DFT results

Formula  Method  Result
Σ = 5 (310) CSL boundary of Cu in its second atomic arrangement with C inserted in cavity no. 2  HSE06 (our DFT code, on a learned potential's structure, coarse mesh)  segregation energy per defect -0.15 eV
As replacing Si in atomic layer 3 of the interface between amorphous Ti0.50(Si,Ge)0.50 and Si0.5Ge0.5 (site 2, coordinated to 2 Ge and 2 Si, wide sample 10)  HSE06 + SOC  segregation energy relative to the bulk -0.79 eV; electron SBH shift -0.346 eV
Ru (10-11) GB with C_i at site 3 in a 2× cell  HSE06 (our DFT code, on a learned potential's structure, coarse mesh)  segregation energy per defect -0.31 eV; EGB 0.45 J m-2
substitutional P on Si site 1 (1 Ti, 1 Ge and 2 Si neighbors) in plane 1 of the amorphous Ti0.50(Si,Ge)0.50/Si0.5Ge0.5 interface (sample 3)  r²SCAN (VASP, unrelaxed, cells: 4, k points: 2)  segregation energy relative to the bulk -1.14 eV; electron SBH shift -0.150 eV
Si-doped Ir Σ5(210) GB (interstitial site 1)  r²SCAN (our DFT code, on a learned potential's structure, grain ang: 15, mesh ang: 48, relaxed ang: 10)  segregation energy per defect -1.54 eV
Al for Si in plane 3 (site 4, with 4 Si as neighbours) at a contact of amorphous Co0.50Si0.50 on Si, sample 3  HSE06 + SOC  segregation energy relative to the bulk -0.51 eV; electron SBH shift 0.560 eV
rhodium Σ11(332) boundary hosting carbon in interstitial void no. 1  r²SCAN (our DFT code, on a learned potential's structure)  specific grain boundary resistance 0.429 fΩ m²
a (21-30) grain boundary in Ru  PET-MAD (a learned potential)  EGB 1.505 J m-2; excess volume per unit area 0.228 Å
P-for-Si substitution in layer 2 of a-Zr0.50Si0.50/Si interface sample 2 (site 2, NN: 1 Zr + 4 Si)  a tunnelling model on HSE06 + SOC  log10 of the specific contact resistivity in Ω·cm² -9.14
phosphorus substituted for silicon at site 5 (next to 1 Ti and 2 Si) in atomic layer 1 of wide sample 5 of an amorphous Ti0.50Si0.50 contact on silicon  HSE06 + SOC  segregation energy relative to the bulk -1.15 eV; electron SBH shift 0.001 eV
O2 on Os(0001) at an oxygen coverage of 1/4 ML  the mean of r²SCAN and BEEF-vdW  O2 dissociation barrier height 0.00 eV; E_ads(O2, dissociative) -4.02 eV
Cu Σ5(310) GB + 2 C_i (sites 1, 3) + O_Cu (tight site)  r²SCAN (our DFT code, on a learned potential's structure)  specific grain boundary resistance 1.232 fΩ m²
oxygen on the (111) face of platinum with a layer of iridium just beneath the top atomic layer  PET-MAD (a learned potential, free layers: 5, layers: 8)  adsorption energy of atomic oxygen at 1/4 monolayer coverage -2.15 eV; adsorption energy E_ads of the O added between 1/4 and 1/2 ML -1.51 eV; differential O adsorption energy from 1/2 to 1 ML -0.41 eV; wavenumber of the perpendicular mode of adsorbed O at 1/4 ML 461 1/cm
(20-21) Ru GB with O solute in interstitial void 1  r²SCAN (our DFT code, on a learned potential's structure, mesh ang: 28, transmission mesh ang: 180)  specific grain boundary resistance 0.794 fΩ m²
O adlayer on a monolayer Co film atop Cu on Ni(111) under an imposed strain of +2%  the mean of r²SCAN and BEEF-vdW  adsorption energy of atomic oxygen at 1/4 monolayer coverage -2.91 eV; energy to exchange the top two layers with adsorbed oxygen 0.38 eV atom⁻¹
HF + (H3C)3Si-OCH3 reaction  CCSD(T) (Psi4, basis: def2-TZVPD)  ΔEr -0.394 eV
Si⁰–Si³⁺–O pathway for silicon migration in model A of the Si(001)–SiO2 interface (case 14: r_Si–Si = 2.34 Å, θ_Si–O–Si = 138°)  r²SCAN (CP2K, on a learned potential's structure, mesh: 2)  defect formation energy relative to the atom in c-Si 4.06 eV
Al replacing Si in atomic layer 3 of the interface between amorphous Ti0.50(Si,Ge)0.50 and Si0.5Ge0.5 (site 1, coordinated to 1 Ge and 3 Si, wide sample 3)  r2SCAN meta-GGA  extra volume due to the impurity atom 1.75 Å^3; energy change remaining after removal of the dopant 0.00050 eV; unsigned residual change in volume following dopant removal 0.091 Å^3
Σ11(113) GB in Cu with interstitial C at site 1 and substitutional C and P at the expanded and compressed sites, respectively (3× supercell)  PET-MAD (a learned potential)  segregation energy per defect -0.53 eV; excess volume per unit area 1.04 Å
Σ5(310) Mo GB interstitially co-doped with C at position 1 and O at position 3  r2SCAN meta-GGA  excess volume per unit area 1.04 Å; specific grain boundary resistance 1.621 fΩ m²
Ga substituting for Ge in the amorphous Ti0.50(Si,Ge)0.50 contact film on Si0.5Ge0.5 (site 11 with 4 Ti, 2 Ge and 1 Si neighbors, wide sample 4)  r2SCAN meta-GGA  extra volume due to the impurity atom -0.112 Å^3; energy change remaining after removal of the dopant 0.0011 eV; unsigned residual change in volume following dopant removal 0.24 Å^3
Mo Σ19(116) GB with C_i at site 1  r2SCAN meta-GGA  segregation energy per defect -2.41 eV; EGB 0.88 J m-2; excess volume per unit area 0.354 Å; specific grain boundary resistance 0.873 fΩ m²
Sb substituting for Ge in plane 3 of the Si0.5Ge0.5/amorphous Ni0.50(Si,Ge)0.50 interface (site 4, coordinated by 4 Si, sample 2)  r²SCAN (VASP, unrelaxed)  segregation energy relative to the bulk -0.7 eV; electron SBH shift -0.694 eV
O–Si⁴⁺–O migration pathway for C around site 79 of amorphous SiO2 sample A (Si–O–Si angles of 137° and 138°)  HSE06 (VASP, on relaxed structures, arrangements: 3, force limit: 0.015)  Em 2.84 eV
Σ27(115) CSL boundary in copper with interstitial S in void 1 and S substituted for the loosely packed Cu atom in the 2-fold cell  r²SCAN (VASP, on a learned potential's structure, mesh ang: 32)  segregation energy per defect -0.9 eV
(11-22) GB in Ru with C and O interstitials at sites 1 and 3 respectively  r2SCAN meta-GGA  segregation energy per defect -0.85 eV; EGB -0.36 J m-2; excess volume per unit area 0.705 Å; specific grain boundary resistance 0.827 fΩ m²
Li hopping along O-Si⁴⁺-O at a Si(001)/SiO2 interface, model B (around 22: Si-O-Si 150° and 152°) with charge +1  HSE06 (VASP, on a learned potential's structure)  energy after the jump minus energy before -0.550 eV
Ge hopping along Si³⁺-O-Si⁴⁺ at a Si(110)/SiO2 interface, model A (across 1: Si-O-Si 125°) at -0.1% strain  HSE06 hybrid DFT  Em 0.13 eV
Si-site B impurity in the amorphous overlayer of Ti0.50(Si,Ge)0.50/Si0.5Ge0.5 contact sample #18 (site #1, neighbors Ti ×1, Ge ×3, Si ×1)  r2SCAN meta-GGA  extra volume due to the impurity atom -11.0 Å^3; energy change remaining after removal of the dopant 0.00059 eV; unsigned residual change in volume following dopant removal 0.13 Å^3
O2 on a Ru monolayer on Tc(0001) with 1/4 ML of preadsorbed O  the mean of r²SCAN and BEEF-vdW  O2 dissociation barrier height 0.00 eV; E_ads(O2, dissociative) -4.17 eV; electron work function prior to the arrival of O2 5.12 eV
a-Ni0.50Si0.50/Si interface model 4 with Sb_Si in plane 3 (site 3, 4 Si in the first shell)  r²SCAN (VASP, unrelaxed)  segregation energy relative to the bulk -0.77 eV; electron SBH shift -0.791 eV
a-Ti0.50Si0.50/Si interface model 7 with Sb_Si in plane 4 (site 3, 4 Si in the first shell)  a tunnelling model on HSE06 + SOC  log10 of the specific contact resistivity in Ω·cm² -9.46